[CCSD(T)//ωB97X-D3(BJ)] the gas-phase dissociative electron attachment e⁻ + SiF2(NEt2) → SiF2 + NEt2⁻ (remark: not checked against measurements): thermochemical threshold Eth(0 K) = 1.29 eV
[PBE0-D3(BJ)//ωB97X-D3(BJ)] gas-phase EI fragmentation pathway GeCl2(OH2) + e⁻ → GeCl(OH2) + Cl⁺ + 2e⁻ (remark: not checked against measurements): thermochemical threshold Eth(0 K) = 17.14 eV
[ωB97M-V//ωB97X-D3(BJ)] reaction Sc(SH)2(g) + e⁻ → Sc(SH)⁺(g) + SH⁻(g) + e⁻ (remark: not checked against measurements): thermochemical threshold Eth(0 K) = 7.80 eV
[PBE0-D3(BJ)//ωB97X-D3(BJ)] gas-phase dissociative electron attachment e⁻ + RuEt(CO)2 → Ru(CO)2⁻ + C2H5 (remark: not checked against measurements): thermochemical threshold Eth(0 K) = 1.18 eV
[B2GP-PLYP-D3(BJ)//ωB97X-D3(BJ)] electron-induced dipolar dissociation of gaseous GeOF into O⁻ and GeF⁺ (remark: not checked against measurements): thermochemical threshold Eth(0 K) = 9.92 eV
[PBE0-D3(BJ)//ωB97X-D3(BJ)] dissociative electron attachment to gas-phase ZrClI yielding ZrCl⁻ + I (remark: not checked against measurements): thermochemical threshold Eth(0 K) = 2.90 eV
[ωB97M-V//ωB97X-D3(BJ)] gas-phase dissociative electron attachment e⁻ + B(CH2SiMe3)Cl2 → BCl2 + CH2SiMe3⁻ (remark: not checked against measurements): thermochemical threshold Eth(0 K) = 3.87 eV
[PBE0-D3(BJ)//ωB97X-D3(BJ)] gas-phase dissociative electron attachment e⁻ + As(iPr)Cl2 → AsCl2⁻ + iPr (remark: not checked against measurements; a ground state's spin is unsure): thermochemical threshold Eth(0 K) = 0.75 eV
[B2GP-PLYP-D3(BJ)//ωB97X-D3(BJ)] dissociative electron attachment to gas-phase CFClBr yielding CClBr⁻ + F (remark: not checked against measurements): thermochemical threshold Eth(0 K) = 2.41 eV
[r²SCAN-D4//ωB97X-D3(BJ)] the gas-phase dissociative ionization e⁻ + TiCp(NH2) → TiCp⁺ + NH2 + 2 e⁻ (remark: not checked against measurements): thermochemical threshold Eth(0 K) = 9.70 eV
[PBE0-D3(BJ)//ωB97X-D3(BJ)] electron-induced dipolar dissociation of gaseous SnF2(OH) into F⁻ and SnF(OH)⁺ (remark: not checked against measurements): thermochemical threshold Eth(0 K) = 9.56 eV
[CCSD(T)//ωB97X-D3(BJ)] gas-phase EI fragmentation pathway SnCl(NH2) + e⁻ → Sn(NH2) + Cl⁺ + 2e⁻ (remark: not checked against measurements): thermochemical threshold Eth(0 K) = 16.97 eV
[r²SCAN-D4//ωB97X-D3(BJ)] the gas-phase dissociative electron attachment e⁻ + AsCl2(NHtBu) → AsCl2 + NHtBu⁻ (remark: not checked against measurements): thermochemical threshold Eth(0 K) = 1.98 eV
[ωB97M-V//ωB97X-D3(BJ)] dissociative electron attachment to gas-phase SnHCl yielding SnH⁻ + Cl (remark: not checked against measurements): thermochemical threshold Eth(0 K) = 2.76 eV
[r²SCAN-D4//ωB97X-D3(BJ)] electron-impact ion-pair formation from gas-phase Mo(CO)3(PF3) producing Mo(CO)2(PF3)⁻ and CO⁺ (remark: not checked against measurements): thermochemical threshold Eth(0 K) = 14.08 eV
[PBE0-D3(BJ)//ωB97X-D3(BJ)] gas-phase dissociative ionization e⁻ + InCl3(OMe2) → InCl2(OMe2)⁺ + Cl + 2 e⁻ (remark: not checked against measurements): thermochemical threshold Eth(0 K) = 10.83 eV
[B2GP-PLYP-D3(BJ)//ωB97X-D3(BJ)] gas-phase ion-pair formation e⁻ + ZrEtCl3 → ZrCl3⁻ + C2H5⁺ + e⁻ (remark: not checked against measurements; a ground state's spin is unsure; spin-contaminated): thermochemical threshold Eth(0 K) = 9.64 eV
[ωB97M-V//ωB97X-D3(BJ)] the gas-phase dissociative electron attachment e⁻ + Et2O → CH3CH2OCH2CH2 + H⁻, parent molecule: diethyl ether (remark: not checked against measurements): thermochemical threshold Eth(0 K) = 3.55 eV
[B2GP-PLYP-D3(BJ)//ωB97X-D3(BJ)] gas-phase EI fragmentation pathway CHF2CHF + e⁻ → CHF2CH + F⁺ + 2e⁻, parent molecule: 1,2,2-trifluoroethyl radical (remark: not checked against measurements): thermochemical threshold Eth(0 K) = 22.50 eV
[CCSD(T)//ωB97X-D3(BJ)] Ta(NH2)⁺ + F + 2e⁻ channel in electron ionization of gaseous TaF(NH2) (remark: not checked against measurements; a ground state's spin is unsure): thermochemical threshold Eth(0 K) = 13.52 eV
[r²SCAN-D4//ωB97X-D3(BJ)] gas-phase dissociative ionization e⁻ + AlMe(PH3) → AlMe⁺ + PH3 + 2 e⁻ (remark: not checked against measurements): thermochemical threshold Eth(0 K) = 7.70 eV
[CCSD(T)//ωB97X-D3(BJ)] gas-phase dissociative attachment (e + TiF(NH2) → NH2⁻ + TiF) (remark: not checked against measurements): thermochemical threshold Eth(0 K) = 3.47 eV
[B2GP-PLYP-D3(BJ)//ωB97X-D3(BJ)] gas-phase dissociative electron attachment e⁻ + Sb(vinyl)Cl2 → SbCl2 + C2H3⁻ (remark: not checked against measurements): thermochemical threshold Eth(0 K) = 2.23 eV
[r²SCAN-D4//ωB97X-D3(BJ)] gas-phase ion-pair formation e⁻ + AlCl2(NEtMe) → AlCl2⁻ + NEtMe⁺ (rearranged) + e⁻ (remark: not checked against measurements): thermochemical threshold Eth(0 K) = 6.93 eV
[PBE0-D3(BJ)//ωB97X-D3(BJ)] gas-phase dissociative electron attachment e⁻ + AlCp → Al + Cp⁻ (remark: not checked against measurements): thermochemical threshold Eth(0 K) = 2.24 eV
[PBE0-D3(BJ)//ωB97X-D3(BJ)] gas-phase dissociative ionization e⁻ + PCl2(OEt) → PCl2⁺ + OEt + 2 e⁻ (remark: not checked against measurements; a structure keeps a stray imaginary mode): thermochemical threshold Eth(0 K) = 12.21 eV
[ωB97M-V//ωB97X-D3(BJ)] gas-phase dissociative ionization e⁻ + InMeCl → InMe + Cl⁺ + 2 e⁻ (remark: not checked against measurements): thermochemical threshold Eth(0 K) = 15.76 eV
[B2GP-PLYP-D3(BJ)//ωB97X-D3(BJ)] gas-phase dissociative ionization e⁻ + CH2(SiMe3)2 → (CH3)3SiCH2Si(CH2)(CH3)2 + H⁺ + 2 e⁻, parent molecule: bis(trimethylsilyl)methane (remark: not checked against measurements): thermochemical threshold Eth(0 K) = 17.79 eV
[PBE0-D3(BJ)//ωB97X-D3(BJ)] gas-phase dissociative ionization e⁻ + CH3C≡CH → CH2C≡CH + H⁺ + 2 e⁻, parent molecule: propyne: thermochemical threshold Eth(0 K) = 17.30 eV
[CCSD(T)//ωB97X-D3(BJ)] electron-induced dipolar dissociation of gaseous SF3Br into F⁻ and SF2Br⁺ (remark: not checked against measurements): thermochemical threshold Eth(0 K) = 8.35 eV
[ωB97M-V//ωB97X-D3(BJ)] gas-phase ion-pair formation e⁻ + iPrCpH → C5H5⁻ (SMILES [C]1=CC=CC1) + iPr⁺ + e⁻, parent molecule: 1-isopropylcyclopentadiene (remark: not checked against measurements): thermochemical threshold Eth(0 K) = 10.44 eV
[CCSD(T)//ωB97X-D3(BJ)] dissociative ionization of gaseous Si(CF3)Cl3 by electron impact to give SiCl3 + CF3⁺ + 2 e⁻ (remark: not checked against measurements): thermochemical threshold Eth(0 K) = 12.71 eV